Calculated properties

amorphous InGaZnO_x (In/Ga/Zn molar ratio 1/4/1), O atom (bonded to 3 Ga; 2.91 Å from the defect) at an O vacancy (charge +2; the missing O was bonded to 1 In and 2 Ga; nearest metals Ga at 2.4 Å, In at 2.5 Å, Ga at 2.9 Å, Ga at 2.9 Å and Ga at 3.3 Å) by r²SCAN (remark: not checked against measurements; a learned potential made the glass; without the cell's charged background, about 0.2 eV higher per unit of positive charge; with the core hole its sign may differ) → initial-state contribution to the O 1s binding energy shift from the average over O atoms in the defect-free film 0.54 eV, initial-state O 1s core-level shift (CLS) from the same atom's binding energy in the pristine structure 0.01 eV
the Al adatom on Al-terminated D513 Ni2Al3(10-11), ideal cut, lowest-energy termination by GGA-PBEsol (remark: not checked against measurements) → E_f^eff at 300 °C (relative to stoichiometric bulk) 0.22 eV
gas-phase conversion of GeH4 to GeH3I via protonolysis by HI with release of H2 by transition-state theory with Eckart tunneling on PBE0-D3(BJ)//ωB97X-D3(BJ) (remark: the same calculation in ωB97M-V missed its lab check on rates) → log10 rate constant (cm3 molecule-1 s-1, 100 °C, high-P limit) -32.5, log10 rate constant (cm3 molecule-1 s-1, 200 °C, high-P limit) -28.1, log10 rate constant (cm3 molecule-1 s-1, 300 °C, high-P limit) -25.1, log10 rate constant (cm3 molecule-1 s-1, 400 °C, high-P limit) -23.0
tetragonal P42/nmc phase of ZrO2 with Ge on 3.12% of the cation sublattice and charge-uncompensated vacancies on 3.12% of the O sublattice, fully relaxed, single Zr31GeO62 SQS by r²SCAN (remark: not checked against measurements) → mean optical dielectric constant 5.45
bcc Mg by RPBE (remark: not checked against measurements; the phonons aren't converged; the lattice has imaginary phonons at 295 K in one or more functionals) → ρ₀λ product (constant mean free path approximation) 8.60 ×10⁻¹⁶ Ω m²
pristine monoclinic ZrO2(-111), Si atom (in SiH3; bonded to 3 H, and to 2 Zr of the surface) of reacted Si2H6 (split into SiH3 (on O) and SiH3 (on Zr)), adsorbed at a surface density of 0.75 × 10¹⁴ per cm² by HSE06 ΔSCF on r2SCAN+rVV10 geometries (remark: its lab check passed, but had no case like this; other products may be lower) → Si 2p3/2 XPS peak position on a binding-energy scale zeroed at the adsorbate-free surface's vacuum level and calibrated with one measured line 104.28 eV
amorphous InGaZnO_x (In/Ga/Zn molar ratio 5/1/3), O atom (bonded to 2 In and 2 Zn at 1.98 to 2.17 Å), defect-free quenched configuration #2 by r²SCAN (remark: such values missed their lab check; a learned potential made the glass) → ¹⁷O quadrupole coupling C_Q (eQV_zz/h) -0.76 MHz, quadrupolar asymmetry parameter ηQ 0.60
reaction MoO(Cp)* → MoO* + (Cp)* on Mo(110) by harmonic transition-state theory on RPBE//rev-vdW-DF2 → log10(kf/s⁻¹) at 200 °C 3.2, log10(kf/s⁻¹) at 300 °C 5.0, log10(kf/s⁻¹) at 400 °C 6.2, common logarithm of the rate constant of the back reaction in s⁻¹ per site, at 300 °C and unit coverages 8.0
amorphous InGaZnO_x (In/Ga/Zn molar ratio 1/3/6), Zn atom (bonded to 3 O and 1 H; to 4 O without the defect; 1.69 Å from the defect) at interstitial H (charge -1; as H on metal; nearest metals Zn at 1.6 Å, Zn at 1.7 Å, Ga at 2.3 Å, Zn at 2.9 Å and Zn at 3.0 Å) by r²SCAN (remark: such values missed their lab check; a learned potential made the glass; usually not the lowest form at this charge; the sign means little, as η is near 1) → QCC C_Q for Zn-67 18.7 MHz, quadrupolar asymmetry parameter ηQ 0.96
polar orthorhombic (Pca21) ZrO2 with Lu on 12.5% of the cation sites and Nb on 12.5% of the cation sites, stress-free, one quasi-random Zr24Lu4Nb4O64 cell by r²SCAN → average clamped static dielectric constant 27.6, static dielectric tensor component ε11 at fixed strain, with 1 along the long axis a 22.9, clamped static relative permittivity along b 30.0, clamped static relative permittivity along the polar axis c 29.8
W substituting for Al at the Σ5 (310)[001] symmetric tilt grain boundary in CsCl-type NiAl, 1.29 solute atoms per nm² by r2SCAN + Landauer transport (remark: this method missed its lab check on pure metals' clean boundaries; may not be converged) → additional specific resistance due to the solute 0.365 fΩ m², Sharvin-corrected specific resistance 0.940 fΩ m², R̄ 48.5 %, conductance per area from the Landauer formula 0.5157 ×10¹⁵ S/m²
TiCpNCl adsorbed on N/Ti-terminated TiN(100) by rev-vdW-DF2 → Ti–Cl bond length in the adsorbate 2.38 angstrom, Ti–N bond length in the adsorbate 1.76 angstrom
the reaction CH3CNCH3* + O* → CH3NCCH2* + OH* on Cu(111) by r2SCAN+rVV10//rev-vdW-DF2 (remark: the same calculation in rev-vdW-DF2 missed its lab check) → ΔE‡ from the separately adsorbed reactants 0.68 eV
Pt_3 on H-terminated Si(100)-(2×1), one H per dimer atom, putative ground state, reactive adsorption included by rev-vdW-DF2 (remark: the same calculation in r2SCAN+rVV10 missed its lab check; may include a change of the surface itself; it reacts with the surface, and a lower structure may well be missing) → Eb = [n E_adatom/slab − E_cluster/slab − (n − 1) E_slab]/n 0.55 eV, ΔE per atom relative to bulk metal 0.36 eV
aqueous equilibrium [Zr(H2O)8]⁴⁺ ⇌ [Zr(OH)(H2O)6]³⁺ + H2O + H⁺ by ωB97M-V/SMD//B3LYP-D4 with 12 explicit outer waters plus a DLPNO-CCSD(T) correction found without them (remark: the same calculation in ωB97M-V/SMD missed its lab check; the method's mean absolute error on like measurements is 1.9 log units; a structure keeps a stray imaginary mode) → acid dissociation constant (pKa) at 25 °C -3.2
Hf0.5Zr0.5O2 (Pca2₁) doped with Ce at 3.12% of the cation sublattice, fully relaxed, single Zr16Hf15CeO64 SQS by r2SCAN+rVV10 → effective number of nearest neighbors of O 3.4, d_mean(O), bond length 2.142 angstrom
gas-phase reaction HfCl4 + Si(OSiH3)3 → HfCl3 + SiCl(OSiH3)3, second reactant: a molecular model of an E′ centre, which is a threefold Si with an unpaired electron; surface modeled: silica by transition-state theory with Eckart tunneling on ωB97M-V//ωB97X-D3(BJ) (remark: not checked against measurements; another of the model's groups binds in the highest saddle, which may lie too low; overstated, as the saddle lies below the reactants; strong spin-orbit coupling is left out) → log10 P_rxn (per collision, T = 100 °C, high-pressure limit) -4.3, log10 P_rxn (per collision, T = 200 °C, high-pressure limit) -4.9, log10 P_rxn (per collision, T = 300 °C, high-pressure limit) -5.2, log10 P_rxn (per collision, T = 400 °C, high-pressure limit) -5.3
dissociative electron capture by gaseous BCl2(OH) to give BCl(OH) + Cl⁻ by PBE0-D3(BJ)//ωB97X-D3(BJ) (remark: not checked against measurements) → reaction threshold energy from thermochemistry at 0 K 1.55 eV
Si0.5Ge0.5(100)-(2×1), with one F on each dimer atom, etch step (*Si)SiF3 + *Ge-F → *Si + *Ge + SiF4(g) (SiF4 leaving, with a neighbour's F; once the site has reacted with 2 F2), at a site where one Si atom starts bonded to F at 1.56, F at 1.59, F at 1.60, Si at 2.34 Å, 1.22 nm² cell by rev-vdW-DF2//r2SCAN+rVV10 (remark: r2SCAN+rVV10 missed its lab check on desorption; one random arrangement of the alloy) → reaction energy to the separated products -0.22 eV, product desorption energy 0.29 eV
amorphous InGaZnO4 (cooled at 270 K/ps), O atom (neighbours In at 2.06 Å (which has 5 O), In at 2.06 Å (5 O), In at 2.10 Å (5 O); 3.3 Å from the defect) at an O vacancy (charge 0; the missing O was bonded to 2 In and 1 Ga; nearest metals Ga at 1.6 Å, In at 1.7 Å, In at 2.5 Å, In at 3.5 Å and In at 3.5 Å), 1 eV broadening, energy scale calibrated to ZnO's measured peak by LAK with a full core hole on r2SCAN geometries (remark: not checked against measurements; a learned potential made the glass) → cross section at the 1st of 3 maxima in the O K-edge NEXAFS spectrum 0.76 Mb, O K-edge absorption cross section at the 2nd of 3 peaks 0.66 Mb, O K-edge absorption cross section at the 3rd of 3 peaks 0.44 Mb
gas-phase dissociative ionization e⁻ + BH3(py) → BH2(py) + H⁺ + 2 e⁻, py: pyridine by PBE0-D3(BJ)//ωB97X-D3(BJ) (remark: not checked against measurements) → reaction threshold energy from thermochemistry at 0 K 16.48 eV
SiO2(101) surface in the α-cristobalite phase with a silanol number of 4.9 OH/nm² (single silanols), etch step (*O)3GeF + HCl(g) → (*O)2GeClF + *OH (HCl breaking the Ge-O back bond; Ge in place of the reacting Si atom), 1.63 nm² surface cell by r2SCAN+rVV10 (remark: so low a frequency is only rough) → lower-bound value of the transition structure's imaginary frequency 143 cm⁻¹
amorphous InGaZnO_x (In/Ga/Zn molar ratio 1/2/1), Ga atom (bonded to 4 O at 1.82 to 1.85 Å), defect-free quenched configuration #2 by LAK on r2SCAN geometries (remark: such values missed their lab check; a learned potential made the glass) → ⁷¹Ga C_Q -5.6 MHz
dissociation of cyclo[C(CHCH2)CHCHCHCH]* into cyclo[C(CCH2)CHCHCHCH]* and H* on the Ru/Si-terminated (110) slab of CsCl-type RuSi by harmonic transition-state theory on rev-vdW-DF2 (remark: this method missed its lab check on barriers; the barrier may be too low, as DFT didn't follow the whole path) → log10(kf/s⁻¹) at 200 °C 1.3, log10(kf/s⁻¹) at 300 °C 3.4, log10(kf/s⁻¹) at 400 °C 4.9, common logarithm of the rate constant of the back reaction in s⁻¹ per site, at 300 °C and unit coverages 6.5
an extra Na atom in densified amorphous SiO2, charge +1, mean over cells by DD-PBE0 on r2SCAN geometries (remark: not checked against measurements; the glass is a bond-switching model) → ΔE‡ for 10 Å migration from the lowest-energy site 0.90 eV
gas-phase reaction MoOF4 + Si(NH2)(OSiH3)3 → MoO(NH2)F3 + SiF(OSiH3)3, second reactant: a molecular model of an amino group on oxide; surface modeled: silicon oxynitride by PBE0-D3(BJ)//ωB97X-D3(BJ) (remark: not checked against measurements) → ΔH_rxn at 298 K -34.0 kJ mol⁻¹
reaction HF + GeHF(GeH3)2 → GeHF2(GeH3) + GeH4 in aqueous solution, un-ionized molecules at 1 M in pure water, without explicit solvation by ωB97M-V/SMD//B3LYP-D4 (remark: checked against only a few measurements; the continuum hydrates HF too weakly) → ΔG_rxn at 25 °C -42.8 kJ mol⁻¹, ΔE_rxn (electronic) -34.3 kJ mol⁻¹
Os (P6_3/mmc), free-standing [2-1-10] NW (diameter 0.96 nm), 14 atoms per unit cell, T = 300 K, transport along the wire axis by RPBE on rescaled r2SCAN geometries (remark: not checked against measurements; functionals differ widely on its moments) → ballistic conductance at -0.2 eV relative to the Fermi level 13.9 G₀, ballistic conductance at -0.1 eV relative to the Fermi level 14.6 G₀, ballistic conductance at +0.1 eV relative to the Fermi level 15.3 G₀, ballistic conductance at +0.2 eV relative to the Fermi level 14.2 G₀
a free-standing (101) film of 8 cation layers cut from polar orthorhombic (Pca21) HfO2, polar axis c, with 1 H2O taken up on each face and 1 × (H⁺ taken off on the positive face and H⁺ added on the negative face) per 36 Å² cell by one-shot HSE06 on r2SCAN+rVV10 orbitals and geometries (remark: not checked against measurements; sensitive to the arrangement of H) → Δ(E_vac − E_VBM) relative to the bare film (bulk VBM, mean of the two faces) -0.28 eV
an isolated pair of neutral Br and Ir atoms, lowest electronic state found by scalar-relativistic r2SCAN → energy of the highest occupied orbital at an internuclear distance of 1.4 Å -5.18 eV, energy of the highest occupied orbital at an internuclear distance of 1.5 Å -5.28 eV, energy of the highest occupied orbital at an internuclear distance of 1.6 Å -5.44 eV, energy of the highest occupied orbital at an internuclear distance of 1.8 Å -5.07 eV, energy of the highest occupied orbital at an internuclear distance of 2 Å -4.95 eV, energy of the highest occupied orbital at an internuclear distance of 2.2 Å -5.44 eV
orthorhombic RuB2, r2SCAN cell and atomic positions, with b > c > a by PBEsol + Boltzmann transport with a constant mean free path (remark: not checked against measurements) → transverse orbital magnetoresistance Δρ/ρ at Bλ = 100 T nm (averaged over three axes) 0.58 %, transverse orbital magnetoresistance Δρ/ρ at Bλ = 1000 T nm (averaged over three axes) 25 %, longitudinal orbital magnetoresistance Δρ/ρ at Bℓ = 100 T nm, averaged over three axes 0.16 %, longitudinal orbital magnetoresistance Δρ/ρ at Bℓ = 1000 T nm, averaged over three axes 4.9 %
nitrided GeO2 on Ge(001), Ge atom (bonded to 1 O at 1.78 Å and 3 Ge at 2.44 to 2.49 Å; 0.8 Å into the Ge from the interface) in a stack by r2SCAN ΔSCF on HSE06 geometries (remark: atoms' shifts narrowly missed their lab check; one small model of the interface) → Ge 2p core-level shift with respect to the mean binding energy in the germanium interior 0.53 eV